Calculated properties

hexagonal Hf4BeB7 (hafnium beryllium boride) (P-6m2), spin-orbit: if heavy / Ziman's formula (on r2SCAN's electron-phonon coupling, with PBEsol's spin-orbit correction) / phonon-limited TCR at 300 K: 0.485 % per K